Simulation summary

crystal & symmetry & theory & enthalpy of formation [eV per atom] \\
\hline
CaPtNpO6 & P-31c, trigonal & r2SCAN meta-GGA & -2.34 \\